DFT results

## Ti2CN in R-3m, (11-20) surface, 6.0 Å film
LDA results
remark: doubtful: it includes the strain energy of another functional's geometry
surface energy γ: 3.81 J/m²

## hexagonal VB$_{2}$ (11$\bar{2}$0), 6.0 Å thick film
LDA results
remark: doubtful: it includes the strain energy of another functional's geometry
surface energy γ: 3.85 J/m²

## wolframite-type MgWO4 in P2/c, (001) surface, 5.0 Å film
PBE results
surface energy γ: 0.72 J/m²

## Ti$_{3}$MoN$_{2}$ (100) in Imm2, 4.1 Å thick film
LDA results
remark: doubtful: it includes the strain energy of another functional's geometry
surface energy γ: 2.27 J/m²

## YSc2N3 in Immm, (010) surface, 4.6 Å film
PBEsol results
surface energy γ: 1.14 J/m²

## ordered Sn$_{0.5}$Ge$_{0.5}$N (010) in Ima2, 11.5 Å thick film
PBEsol results
surface energy γ: 1.20 J/m²

## C49 TiSi$_{2}$ (001), 5.3 Å thick film
PBE results
remark: doubtful: it includes the strain energy of another functional's geometry
surface energy γ: 1.74 J/m²

## BeVMn (010) in Ama2, 7.7 Å thick film
MACE-MPA-0 (machine-learned potential) results
surface energy γ: 2.56 J/m²

## ordered Mg$_{0.8}$Cd$_{0.2}$S (100) in I$\bar{4}$m2, 4.0 Å thick film
PBEsol results
surface energy γ: 0.51 J/m²

## corundum-type In$_{2}$O$_{3}$ (0001) in R$\bar{3}$c, 12.3 Å thick film
PBE+D3(BJ) results
remark: doubtful: it includes the strain energy of another functional's geometry
surface energy γ: 1.39 J/m²

## ordered CuIn$_{0.5}$Al$_{0.5}$O$_{2}$ (10$\bar{1}$0) in P$\bar{3}$m1, 10.6 Å thick film
PBEsol results
surface energy γ: 0.54 J/m²

## Ti4InC2Sb in P-6m2, (11-20) surface, 6.4 Å film
PET-MAD-S 1.6 (machine-learned potential) results
surface energy γ: 2.09 J/m²

## Al in Fm-3m, (110) surface, 12.8 Å film
EAM (force field) results
surface energy γ: 1.01 J/m²
expt.: Al (Fm-3m): mean surface energy = 0.98 J/m² (solid-vapor surface)

## RuNiGe2 in Pmc21, (010) surface, 18.5 Å film
r²SCAN results
remark: doubtful: it includes the strain energy of another functional's geometry
surface energy γ: 2.61 J/m²

## Si2CGe in R3m, (11-20) surface, 6.6 Å film
LDA results
remark: doubtful: the cell, or its vacuum, may be too small for this result
surface energy γ: 0.84 J/m²

## Ta2TiC3 in Immm, (001) surface, 9.3 Å film
PBEsol results
surface energy γ: 4.04 J/m²

## NiB (001) in Cmcm, 10.4 Å thick film
LDA results
surface energy γ: 3.07 J/m²

## Li$_{2}$LuCl$_{5}$ (100) in I4/m, 4.0 Å thick film
PBE results
remark: doubtful: it includes the strain energy of another functional's geometry
surface energy γ: 0.49 J/m²

## Sc$_{2}$O$_{3}$ (0001) in R$\bar{3}$c, 7.1 Å thick film
PBEsol results
surface energy γ: 1.23 J/m²

## B$_{2}$NP (11$\bar{2}$0) in P3m1, 8.7 Å thick film
PBEsol results
remark: doubtful: it includes the strain energy of another functional's geometry
surface energy γ: 0.07 J/m²

## LaRu$_{2}$P$_{2}$ (101) in I4/mmm, 7.6 Å thick film
PW91 results
remark: doubtful: it includes the strain energy of another functional's geometry
surface energy γ: 1.51 J/m²

## FeCoB in Fmmm, (110) surface, 7.1 Å film
MACE-MPA-0 (machine-learned potential) results
surface energy γ: 2.74 J/m²

## hafnon (HfSiO$_{4}$), (110) surface plane, 4.7 Å thick film
LDA results
remark: doubtful: it includes the strain energy of another functional's geometry
surface energy γ: 1.79 J/m²

## B1 BaTe (110), 4.9 Å thick film
PBEsol results
surface energy γ: 0.47 J/m²